Calculated properties

compound, symmetry, case, functional, remark, result
TiHf₂S₃Se₃, No. 146, -, DFT (LDA), -, V/N 20.9 Å³ per atom
Ir₇Mo, No. 225, -, DFT-r2SCAN, -, ρ(300 K) 7.9 μΩ cm
AlMnTe, No. 216, -, DFT-r2SCAN, not the ground state, V/N 23.8 Å³ per atom
AgYPbS₂Se, No. 63, -, AM05, doubtful: it includes the strain energy of another functional's geometry, formation enthalpy -1.02 eV atom⁻¹
Ta2NbPt, Fm-3m, -, LDA+SOC, -, electronic DOS in a window of about ±0.2 eV centered on the Fermi energy 1.005 states/eV per atom; average electron speed at the Fermi level 3.105 10⁵ m/s
LuCsSeTe, No. 160, -, PET-OMat-S (machine-learned potential), without LO-TO splitting, highest-frequency Γ mode without LO–TO splitting 150 1/cm
Mg2HgBe2S5, I-4m2, at 1.5 GPa, DFT-PBEsol, -, V/N 18.9 Å³ per atom
AlBF₄, No. 121, -, RPA@r²SCAN, -, formation enthalpy -2.47 eV atom⁻¹